Within DFT-r2SCAN, Nb$_3$TeIBr$_3$Cl$_3$ [Cm] is found to have an electronic dielectric permittivity ε$_{el}$ (r2SCAN meta-GGA) of 6.38.